Computed values

Within LAK with a full core hole on r2SCAN geometries, an O atom (neighbours Ga at 1.89 Å (which has 4 O), Ga at 2.00 Å (3 O), In at 2.16 Å (5 O); 2.86 Å from the defect) at an O vacancy (charge 0; the missing O was bonded to 1 Ga and 2 Zn; nearest metals Ga at 1.4 Å, Zn at 1.6 Å, Zn at 2.4 Å, Zn at 3.2 Å and In at 3.5 Å) in low-density amorphous InGaZnO4 (5.24 g/cm³) (spectrum broadened by 1 eV, photon energies calibrated using the experimental ZnO peak) (remark: such values missed their lab check; a learned potential made the glass) is found to have an onset of the O K-edge absorption (where the cross-section reaches 0.25 Mb) of 531.71 eV, a centroid of the O K-edge absorption (over 528 to 548 eV) of 538.03 eV, a peak energy of the O K-edge absorption (1st of 2 peaks) of 533.3 eV and a peak energy of the O K-edge absorption (2nd of 2 peaks) of 538.7 eV.